First-principles data

Crystal	Symmetry	Case	Functional	Remark	Result
Al–I bond cleavage in surface-bound Al(CH₃CH(CH₂)CH₃)2I, giving adsorbed Al(CH₃CH(CH₂)CH₃)2 and adsorbed I, on Al/Cu-terminated η2-CuAl(001) (lattice axes b < c < a)	-	-	harmonic transition-state theory on optB88-vdW//rev-vdW-DF2	the same calculation in rev-vdW-DF2 missed its lab check on barriers	log10 of the forward rate constant in s⁻¹ (200 °C) 11.8; log10 of the forward rate constant in s⁻¹ (300 °C) 12.0; log10 of the forward rate constant in s⁻¹ (400 °C) 12.1; log10 of the backward rate constant in s⁻¹ (300 °C, per site at unit coverages) 11.4; log10 of the reaction probability per collision from the gas (300 °C) 0.0
HfZrO₄	Pc	substitutional Rh impurity at the Hf site (Rh_Hf), polar orthorhombic phase, Hf and Zr in alternate (001) planes, charge +1, spin 1, about C1 symmetry, nucleus: Rh with 6 O at 1.80 to 2.07 Å, part of the defect and with the most spin	PBEsol on HSE06 geometries	-	net spin on the atom (in its Voronoi cell) 0.985 electrons
hydroxylated monoclinic HfO2(001), with 7.6 bridging OH per nm², then modified (OH replaced by Cl: 5.7 per nm²)	-	recoil ejection of HfCl from the surface, Hf at z_top − 2.52 Å (z_top = highest atom), HfCl kicked as one unit along the outward normal with its shared ligands, bonded to the surface via 4 Hf-O, 1 Hf-Cl and 1 Cl-Hf, A = 1.06 nm², T = 0 K, 13.77 eV recoil, single trajectory, fragment = kicked atoms + ligands that went with them − any that came off	r2SCAN molecular dynamics	may be off, as the trajectory didn't conserve energy well	rise of the departing fragment (at 14.8 fs) 0.51 Å; rise of the departing fragment (at 31.3 fs) 1.01 Å; rise of the departing fragment (at 50.8 fs) 1.52 Å; rise of the departing fragment (at 74.8 fs) 2.02 Å; rise of the departing fragment (at 106.3 fs) 2.52 Å; rise of the departing fragment (at 152.8 fs) 3.01 Å
clean Al(111)	-	reaction Ti(NMe2)4 → Ti(NMe2)3* + NMe2* (dissociative adsorption), 1.10 nm² supercell	r2SCAN+rVV10	crowded by its periodic images; the saddle covers only part of the step; the saddle may be that of another motion	zero-point correction to the activation barrier (from the adsorbed state) -0.05 eV; zero-point correction to the transition-state energy (relative to the separated reactants) -0.03 eV